DFT results

orthorhombic AlCr5 [Cmmm], (010) face, 12.1 Å thin film; r2SCAN (remark: doubtful); net moment 0.52 μB/atom
rutile-type CrO2, (100) face, 6.6 Å thin film; rev-vdW-DF2+U; net moment 0.67 μB/atom
orthorhombic CrThS3 [Pnma], (001) face, 5.8 Å thin film; rVV10+SOC (remark: not the ground state); net moment 0.77 μB/atom
ScMnSi [P4/nmm]; r2SCAN+rVV10; net moment 0.81 μB/atom
tetragonal Fe4RuZr5 [P4/mmm]; MS0; net moment 0.00 μB/atom
monoclinic PtCo5Ir2Ru2 [C2/m]; PBEsol; net moment 0.66 μB/atom
CoGe [Pnma], (100) surface, 13.4 Å film; r2SCAN (remark: doubtful: the cells may be in different spin or electronic states, so their differences needn't come from the stated change); net moment 0.51 μB/atom
tetragonal NiPdPtCo [I-4m2]; BLYP; net moment 0.78 μB/atom
triclinic V2CuF12 [P-1], 2D sheet, layer count 1; r2SCAN+D3(BJ)-ATM; net moment 0.07 μB/atom
EuZnSbF, (100) film, about 8 Å thick, with P for the outermost Sb; r2SCAN; net moment 1.75 μB/atom
Hf5Mn4Ru [P4/mmm], (110) surface, 8.9 Å film; HSE06; net moment 1.16 μB/atom
Co2AgAl [P-6m2], (11-20) surface, 5.3 Å film; PBEsol; net moment 0.60 μB/atom